Simulation summary

## InAs (indium arsenide) (F-43m, no. 216), substitutional C solute on the In site at a coherent (111) twin boundary, rotation-type twin, total supercell charge +1
HSE06 on r²SCAN geometries results
remark: not checked against measurements
dopant segregation energy at the site closest to the fault plane, taken from the side of the polar fault with the lower dopant energy, negative values meaning segregation is favored: 0.036 eV
dopant segregation energy at the most favorable site near the fault, taken from the side of the polar fault with the lower dopant energy, negative values meaning segregation is favored: -0.038 eV

## SiC (F-43m, no. 216), arsenic on a carbon site at an antiphase domain boundary lying on (110), after in-plane rigid-body translation from the ideal configuration, in the +1 charge state
r2SCAN results
remark: not checked against measurements; the reference site may not be converged
ΔE_seg (site adjacent to the fault plane, nearest position, negative = segregation favored): -1.490 eV

## Zn_Co in CoSi(100) (Co/Si-terminated, site depth 0.9 Å), Zn displaced from the lattice site after relaxation
BEEF-vdW on rescaled rev-vdW-DF2 geometries results
remark: the same calculation in rev-vdW-DF2 missed its lab check on pure metals
impurity segregation energy, E(this site) − E(same site type 4.3 Å deep): -1.11 eV

## Al3Sc (Pm-3m), Ga on Sc's site at the superlattice intrinsic stacking fault on (111), with a shift of 1/3[-1-12]
r2SCAN results
remark: not checked against measurements
ΔE_seg (site adjacent to the fault plane, nearest position, negative = segregation favored): -0.424 eV
change in fault energy per 1% of sites, estimated for a dilute random solid solution: -7.7 mJ/m²